Computed values

According to GGA-PBEsol, WC-type niobium nitride [P-6m2, no. 187] (remark: doubtful) has a room-temperature resistivity of 30.6 micro-ohm cm. In experiments on NbN (fcc, Fm-3m), the resistivity is 78 μΩ cm.
According to r²SCAN, SnSi2 [Imma, no. 74] (2 GPa) has a volume of 23.7 A^3/atom.
At the r²SCAN level, LiCaP [P6_3/mmc, no. 194] shows an effective mass of electrons of 0.51 m_e.
At the HISS level, WNb2TaP4 [Pmm2, no. 25] shows an electronic density of states near the Fermi level (within about 0.2 eV) of 0.318 states/eV per atom.
According to MACE-MPA-0+D3(BJ) (machine-learned potential), ZrTiS3Se [Pm, no. 6] has a volume of 21.3 A^3/atom.
At the evGW0@PBEsol level, YRbSSe [R3m, no. 160] shows a computed bandgap energy of 3.55 eV.
At the HSE level, B4NPAs2 [P-4m2, no. 115] shows a computed direct gap Eg,dir of 1.254 eV.
At the DFT-LDA level, CsCl3 [R-3m, no. 166] shows a formation energy per atom of -1.22 eV/atom.
According to r²SCAN, TaCaGe [P4/nmm, no. 129] has an electronic density of states near the Fermi level (within about 0.2 eV) of 0.472 states/eV per atom, an intraband plasma frequency ωp (isotropic average) of 3.398 eV, a free-carrier plasma energy in the ab plane of 4.024 eV, a Drude plasma energy ħω_p along the c axis of 1.503 eV, an orientation-averaged ρλ product of 21.74 10⁻¹⁶ Ω m² and a ρλ figure of merit for basal-plane transport of 16.72 10⁻¹⁶ Ω m².
According to r²SCAN, LaCO [C2/m] has a frequency of the lowest Γ-point optical mode (negative values denote imaginary frequencies) of 89.45 cm⁻¹.
According to MACE-MPA-0+D3(BJ) (machine-learned potential), SnGe2S6 [C2/c] has a volume of 24.0 A^3/atom.
According to rVV10, GaSeBr [P2_1/m, no. 11] (in the unit cell of GaSeCl) has a frequency of the lowest Γ-point optical mode (negative values denote imaginary frequencies) of 39.91 cm⁻¹.